DFT results

* compacted amorphous SiO$_{2}$, one H2 molecule, single-cell bottleneck in a ring containing 6 silicon and 6 oxygen atoms, center-to-nearest-atom distance 1.82 Å in the pristine glass, closest approach 2.25 Å between H and O: PBE0-D3(BJ) on r2SCAN+rVV10 geometries (remark: not checked against measurements; the glass is a bond-switching model) E$_{a}$ for permeation (highest transition state on the easiest route through the glass vs. the free gas) 0.68 eV, E$_{TS}$ − E$_{min}$ for diffusion (TS: highest point of the easiest path through the glass, min: lowest-energy site) 0.79 eV